HSE06-D3(BJ)//r2SCAN+rVV10 predicts that the reaction Al* + 3 F* + 3 CF3COOH(g) → Al vacancy + Al(CF3COO)3(g) + 3 HF(g) at a top Al atom (originally bonded to 3 O and 3 F) on fluorinated alpha-Al2O3(0001), 15.3 F/nm² (periodic surface cell, 1.37 nm² in area) (remark: r2SCAN+rVV10 missed its lab check on which materials etch) has an overall reaction energy per atom removed of 4.56 eV.
DD-PBE0 on HSE06 geometries gives substitutional cobalt (Co_C) in diamond (carbon) (charge -2, spin 3/2, about Td symmetry, nucleus: C with 4 C at 1.54 Å, 4.62 Å from the atom with the most spin, mean of 4 alike) an isotropic ¹³C hyperfine coupling a of 1.45 MHz, an axial ¹³C hyperfine coupling b (A∥ = a + 2b) of 0.15 MHz and a net spin on the atom (in its Voronoi cell) of 0.001 electrons.
DD-PBE0 on HSE06 geometries gives a molybdenum interstitial defect (Mo_i) in 4H-silicon carbide (P6_3mc) (4H polytype, charge +2, spin 1, about Cs symmetry, nucleus: Si with 4 C at 1.88 to 1.89 Å, 3.66 Å from the atom with the most spin, mean of 2 alike) (remark: the ground state is unsure) a net spin on the atom (in its Voronoi cell) of 0.007 electrons.
DFT (r2SCAN) predicts that the complex formed by a chlorine atom occupying a selenium lattice site and an oxygen atom occupying a selenium lattice site (Cl_Se–O_Se) in 2H-tungsten diselenide (P6_3/mmc) (2H polytype, at the measured lattice, charge +1, C3v symmetry, atom: the defect's Cl, with 3 W and 1 O as neighbours) has a single-atom (Einstein) wavenumber (stiffest axis, with all other atoms held) of 299 cm-1, a single-atom (Einstein) wavenumber (middle axis, with all other atoms held) of 248 cm-1 and a single-atom (Einstein) wavenumber (softest axis, with all other atoms held) of 246 cm-1.
DFT (PBEsol) predicts that Hf0.5Zr0.5O2:(Al,W) in the polar Pca2₁ phase, on 12.5% and 6.25% of cation sites respectively (σ = 0, one Hf13Zr13Al4W2O64 SQS supercell, coherent polarization reversal with polar/spacer layer exchange) (remark: not checked against measurements) has an energy of the reversed state relative to the start, with the dopants left in place of -21.4 meV per formula unit and a spontaneous polarization (half the charge switched along c) of 37.4 μC/cm².
r2SCAN-D4//ωB97X-D3(BJ) predicts that the gas-phase dissociative electron attachment e⁻ + MgCp(iPr) → Mg(iPr) + Cp⁻ (remark: not checked against measurements) has a thermochemical threshold energy at 0 K of 1.72 eV.
ωB97M-V/SMD//B3LYP-D4 gives Si–N bond cleavage by aqueous HF2⁻ in the silicon nitride cluster model Si(NH2)2(OH)-NHSiH3 (associative pathway, 4 additional explicit waters, etchant concentration 1 mol/L) (remark: this method missed its lab check) a Gibbs energy of the reactant complex relative to the separated reactants (25 °C) of 12.0 kJ/mol, a Gibbs energy of the first transition state relative to the separated reactants (Si-F forms, 25 °C) of 32.8 kJ/mol, a Gibbs energy of the first intermediate relative to the separated reactants (adduct, 25 °C) of -33.7 kJ/mol, a Gibbs energy of the second transition state relative to the separated reactants (H transfer, 25 °C) of 38.8 kJ/mol, a Gibbs energy of the second intermediate relative to the separated reactants (adduct, 25 °C) of 34.1 kJ/mol and a Gibbs energy of the third intermediate relative to the separated reactants (adduct, 25 °C) of 8.8 kJ/mol.
DFT (r2SCAN) predicts that cubic tantalum carbide (Fm-3m) (sheared along [1-10] on (110), cell otherwise free to relax) (remark: past the first instability in r2SCAN) has a strain normal to the plane (at 24.5% shear strain) of 9.7 %.
DFT (r2SCAN) gives an O atom (bonded to 1 In and 2 Ga; 2.72 Å from the defect) at an O vacancy holding one H (charge -1; as H on metal; the missing O was bonded to 1 In and 2 Ga; nearest metals Ga at 1.8 Å, Ga at 2.0 Å, In at 2.5 Å, Zn at 3.3 Å and Ga at 3.4 Å) in In-Ga-Zn oxide (amorphous, 1:4:1 metal atomic ratio) (remark: not checked against measurements; a learned potential made the glass; it may ionize in a larger cell; metals trap two of the electrons, and in HSE06 such forms are almost never as stable as charge +1; without the cell's charged background, about 0.2 eV higher per unit of positive charge; with the core hole its sign may differ) an initial-state O 1s binding-energy shift (relative to its element's mean in the defect-free film) of 0.14 eV and an initial-state O 1s binding-energy shift (relative to the same atom without the defect) of -0.12 eV.
DFT (r2SCAN) gives cubic BN (F-43m) with Cd on 3.12% of the B sites (2.7×10²¹ cm⁻³) (periodic array of neutral dopants, at the undoped r2SCAN lattice, site symmetry -43m) (remark: not checked against measurements) a mean nearest-neighbor distance of Cd of 1.925 Å, a displacement of Cd from the lattice site of 0.00 Å, a magnetic moment per dopant of 1 μB and a mean nearest-neighbor distance of the replaced atom in the undoped host of 1.563 Å.
DFT (r2SCAN) gives an O atom (bonded to 3 In; 3.09 Å from the defect) at an O vacancy (charge 0; the missing O was bonded to 4 In; nearest metals In at 2.0 Å, In at 2.2 Å, In at 2.5 Å, In at 2.5 Å and In at 3.4 Å) in In2O3 in the amorphous phase (remark: not checked against measurements; a learned potential made the glass; it may ionize in a larger cell; with the core hole its sign may differ) an initial-state O 1s binding-energy shift (relative to its element's mean in the defect-free film) of 0.03 eV and an initial-state O 1s binding-energy shift (relative to the same atom without the defect) of 0.29 eV.
hybrid DFT (HSE06) predicts that an O vacancy with added 2 H near the interface of amorphous Hf0.5Zr0.5O2 on amorphous SiO2 (1.2 Å into the amorphous Hf0.5Zr0.5O2 from interface 1) (remark: one site in one model; the passivant doesn't stay bonded at the defect; its depth differs with its charge; this method missed its lab check) has an isotropic Hf-177 hyperfine coupling of the atom with the most spin (charge state +3) of -18.2 MHz.
r2SCAN+rVV10 with HSE06 band edges gives Bi on Cd's site in Mg3CdTe4 (P-43m) (an ordered alloy, in the growth that favours it most, with chemical potentials relative to the elements of 0 eV for Bi and -0.59 eV for Cd) (remark: not checked against measurements) a formation energy with Fermi level in mid gap of 1.03 eV.
CCSD(T)//ωB97X-D3(BJ) predicts that the reaction of WBr3Cl2 with HCl to form WBr2Cl3 and HBr in the gas phase (remark: the same calculation in ωB97M-V missed its lab check on transition metals' reaction enthalpies; strong spin-orbit coupling is left out) has a reaction enthalpy at 298 K of 5.6 kJ/mol.
HSE06-D3//r2SCAN+rVV10 predicts that MoO2Cl2 adsorbed on the clean adatom–rest-atom reconstructed Si(111)-(2×2) surface (coverage 0.65 per nm², reacted: split into MoO2Cl (on Si) and Cl (on Si), 1 Mo-Cl bond opened) (remark: the same calculation in r2SCAN+rVV10 missed its lab check; other products may be lower) has a reactive adsorption energy from the gas (negative if exothermic) of -4.67 eV.
r2SCAN+rVV10//rev-vdW-DF2 predicts that the reaction H2* → 2 H* on Si-terminated NiSi2(111) precovered with 7.8 H per nm² (1.15 nm² cell) (remark: not checked against measurements) has a reaction energy (each species adsorbed separately) of 0.06 eV.
optB88-vdW//rev-vdW-DF2 predicts that the reaction MoO2Br2* → MoOBr2* + O* on Mo(321) precovered with 12.6 NH per nm² (1.11 nm² cell) (remark: the same calculation in rev-vdW-DF2 missed its lab check on clean surfaces' barriers; it may split as it lands; a ligand has nearly left the adsorbed molecule; the barrier may be far too high, as the top wasn't joined to the reactant; no saddle, as the path falls straight to the products) has an energy of the proposed path's top above the adsorbed reactant of 0.60 eV.
r2SCAN+rVV10 predicts that an orthorhombic (Pca2_1) Hf0.5Zr0.5O2(111) ferroelectric capacitor with Ru(0001) electrodes at zero bias (6 cation planes thick, ordered alloy, hcp Ru strained to fit the film, abrupt single-domain model, polarization counted from cubic fluorite, with Nb in place of the metal of the electrode's first plane at its top interface, polarized away from the top interface, at the interface that the polarization points toward) (remark: not checked against measurements) has a distance from the film's outermost cations to the electrode's first plane of 2.75 Å, a buckling of the electrode's first plane of 0.15 Å, a Bader charge of the nearer half of the electrode of -0.96 e/nm², a mean Bader charge of the film's outermost O of -1.27 e and a greatest height of the film's O beyond its outermost cations of 0.75 Å.
HSE06 on r2SCAN geometries predicts that a Zn atom (neighbours O at 1.87 and 1.99 Å; nearest metal Zn at 2.98 Å; 3.3 Å from the defect) with the most spin in its sphere at an O vacancy holding one H (charge 0; as H on metal; the missing O was bonded to 2 Ga and 1 Zn; nearest metals Ga at 1.7 Å, Zn at 2.0 Å, Ga at 2.9 Å, Zn at 3.0 Å and Zn at 3.3 Å) in a-Ga-Zn-O (cation ratio Ga:Zn = 1:5) (remark: not checked against measurements; a learned potential made the glass; it may ionize in a larger cell; the isotropic part lacks core polarization; this form is never the stable one in HSE06) has an isotropic ⁶⁷Zn hyperfine coupling of 668 MHz, a principal ⁶⁷Zn hyperfine value (smallest in size) of 658 MHz, a principal ⁶⁷Zn hyperfine value (middle in size) of 659 MHz and a principal ⁶⁷Zn hyperfine value (largest in size) of 686 MHz.
HISS gives Zn on Ga's site next to a vacancy of Ga in wurtzite GaN (P63mc) (net spin 0 μB at charge 0 and 1 μB at charge -1, in a metastable form at charge -1) (remark: the same atoms are lower as another defect; such values missed their lab check) an emission width at 0 K (hole capture at charge -1) of 0.53 eV.
TASK on r2SCAN geometries predicts that BP (F-43m) with Be on 3.12% of the B sites (1.3×10²¹ cm⁻³) (periodic array of neutral dopants, at the undoped r2SCAN lattice, no spin-orbit coupling) (remark: not checked against measurements) has a band velocity relative to the undoped band's (corrected for the array's band folding, at the Fermi surface) of 0.98, a spectral weight kept by the unfolded band (at the Fermi surface) of 91 %, a share of the band on Be (at the Fermi surface) of 3.2 % and a share of the band on the replaced atom before doping (at the Fermi surface) of 1.3 %.
LAK with a full core hole on r2SCAN geometries predicts that an O atom (neighbours Ga at 1.92 Å (which has 4 O), Zn at 2.00 Å (4 O), Zn at 2.01 Å (4 O), Zn at 2.15 Å (4 O); 3.04 Å from the defect) at an O vacancy (charge 0; the missing O was bonded to 2 Ga and 1 Zn; nearest metals Ga at 1.7 Å, Zn at 1.9 Å, Ga at 2.9 Å, Ga at 3.0 Å and Ga at 3.6 Å) in amorphous Ga-Zn oxide (Ga:Zn = 1:1) (1 eV broadening, energy scale calibrated to ZnO's measured peak) (remark: such values missed their lab check; a learned potential made the glass; includes a lasting rearrangement of the glass) has an onset of the O K-edge absorption (where the cross-section reaches 0.25 Mb) of 532.40 eV, a centroid of the O K-edge absorption (over 528 to 548 eV) of 538.37 eV, a peak energy of the O K-edge absorption (1st of 3 peaks) of 533.6 eV, a peak energy of the O K-edge absorption (2nd of 3 peaks) of 535.0 eV and a peak energy of the O K-edge absorption (3rd of 3 peaks) of 545.7 eV.
LAK on r2SCAN geometries predicts that an O atom (bonded to 2 In and 2 Zn at 2.03 to 2.16 Å) in In-Ga-Zn oxide (amorphous, 1:3:6 metal atomic ratio) (pristine, quenched model 6) (remark: such values missed their lab check; a learned potential made the glass; the sign means little, as η is near 1) has a quadrupole coupling C_Q of ¹⁷O of 3.00 MHz.
RPBE gives magnesium substituted for titanium at the (113) twin boundary in C54-structured TiSi2 (1 solute atom per 0.72 nm², axes chosen with a < b < c) (remark: not checked against measurements; the fracture surfaces are metastable) a Rice-Wang change in the work of separation per solute atom (negative if embrittling) (solute at its most stable site on either fracture surface) of -1.30 eV.
RPBE on rescaled PBEsol geometries gives a freestanding 1.13 nm thick membrane with (111) surface orientation, made of cubic platinum (Fm-3m) (5-atomic-layer slab, ordered H adsorption on the top side at a coverage of 7.5 × 10¹⁴ atoms/cm², conduction along [1-21] at 300 K) (remark: not checked against measurements) a ballistic conductance per width of 23.8 G₀/nm, a ballistic conductance per cross-sectional area of 1.60 ×10¹⁵ S/m², a ratio to the bulk's ballistic conductance per area of 0.785, a ratio to the bulk's conductivity (at the same constant relaxation time) of 0.557 and a ratio to the clean film's ballistic conductance (along the same crystal direction) of 0.903.
rev-vdW-DF2 predicts that Al(CH3CH(CH2)CH3)(Me-amd) adsorbed on Al-terminated Ni2Al3(10-11) (Me-amd: N,N'-dimethylacetamidinate) has a work function change on adsorption (one adsorbate per 1.93 nm²) of -0.30 eV and a highest harmonic wavenumber of the adsorbate of 3004 cm-1.
DD-PBE0 on HSE06 geometries gives Ca on Hf's site next to Ta on Hf's site in monoclinic HfO2 (P21/c) (charge -2, spin 1/2, about C1 symmetry, nucleus: Ta with 7 O at 1.96 to 2.26 Å, part of the defect and with the most spin) (remark: transition-metal guests' couplings missed their lab check; much of the isotropic part may be the PAW potential's error; the PAW potential made test molecules' isotropic parts too large; the orbital term is left out, and may be large; the isotropic part lacks core polarization) an isotropic ¹⁸¹Ta hyperfine coupling a of -530 MHz.
HSE06 on r2SCAN geometries predicts that an O atom (of a hydroxyl; neighbours Zn at 2.18 Å (which has 5 O), In at 2.27 Å (6 O), In at 2.37 Å (6 O); H at 0.970 Å; 0.97 Å from the defect) at interstitial H (charge -1; as a hydroxyl; nearest metals In at 2.4 Å, Zn at 2.5 Å, In at 2.7 Å, In at 2.9 Å and In at 2.9 Å) in amorphous In-Zn oxide (In:Zn = 5:1) (remark: such values missed their lab check; a learned potential made the glass; it may ionize in a larger cell; metals trap two of the electrons, and in HSE06 such forms are almost never as stable as charge +1) has a quadrupole coupling C_Q of ¹⁷O of -6.28 MHz and a field-gradient asymmetry η of 0.46.
DFT (r2SCAN) gives an O atom (bonded to 2 Ga and 1 Zn; 3.42 Å from the defect) at interstitial H (charge -1; as a hydroxyl; nearest metals Ga at 2.4 Å, Ga at 2.4 Å, Ga at 2.7 Å, Zn at 2.8 Å and Ga at 3.1 Å) in a-Ga-Zn-O (cation ratio Ga:Zn = 2:1) (remark: not checked against measurements; a learned potential made the glass; metals trap two of the electrons; includes a lasting rearrangement of the glass; without the cell's charged background, about 0.2 eV higher per unit of positive charge; with the core hole its sign may differ) an initial-state O 1s binding-energy shift (relative to its element's mean in the defect-free film) of -0.18 eV and an initial-state O 1s binding-energy shift (relative to the same atom without the defect) of -0.01 eV.
LAK on r2SCAN geometries predicts that an O atom (bonded to 2 In and 1 Ga; to 2 In, 1 Ga and 1 Zn without the defect; 2.79 Å from the defect) at an O vacancy holding one H (charge -1; as H on metal; the missing O was bonded to 3 In and 1 Ga; nearest metals Ga at 1.8 Å, In at 2.2 Å, In at 2.4 Å, In at 2.5 Å and Ga at 3.4 Å) in In-Ga-Zn oxide (amorphous, 2:1:2 metal atomic ratio) (remark: such values missed their lab check; a learned potential made the glass; it may ionize in a larger cell; metals trap two of the electrons, and in HSE06 such forms are almost never as stable as charge +1) has a quadrupole coupling C_Q of ¹⁷O of 3.22 MHz.
PBEsol (partly with r2SCAN force constants) + T-matrix and Boltzmann transport predicts that an iron atom occupying a zirconium lattice site (Fe_Zr) in m-zirconia (defect conc. 1E20/cm3, q = -1, 5 unpaired e⁻, excl. free-carrier scattering) (remark: the same calculation in r2SCAN missed its lab check on dopants that give free carriers; the defect's scattering is probably a little low; leaves out scattering by the defect's spin or reorientation; the host's anharmonic force constants fit less well than usual) has a mean phonon-defect scattering rate from the force-constant change alone (1.5 THz) of 3.8 ns⁻¹, a mean phonon-defect scattering rate from the force-constant change alone (2 THz) of 20 ns⁻¹, a mean phonon-defect scattering rate from the force-constant change alone (3 THz) of 98 ns⁻¹, a mean phonon-defect scattering rate from the force-constant change alone (4 THz) of 91 ns⁻¹, a mean phonon-defect scattering rate from the force-constant change alone (6 THz) of 80 ns⁻¹ and a mean phonon-defect scattering rate from the force-constant change alone (8 THz) of 100 ns⁻¹.
transition-state theory with Eckart tunneling on ωB97M-V//ωB97X-D3(BJ) predicts that the gas-phase protolysis SiH3N(CH3)2 + CH3CH2OH → SiH3OCH2CH3 + HN(CH3)2 (remark: this method missed its lab check on rates) has a log10 of the rate constant in cm³ molecule⁻¹ s⁻¹ (100 °C, high-pressure limit) of -22.7, a log10 of the rate constant in cm³ molecule⁻¹ s⁻¹ (200 °C, high-pressure limit) of -21.2, a log10 of the rate constant in cm³ molecule⁻¹ s⁻¹ (300 °C, high-pressure limit) of -20.2 and a log10 of the rate constant in cm³ molecule⁻¹ s⁻¹ (400 °C, high-pressure limit) of -19.5.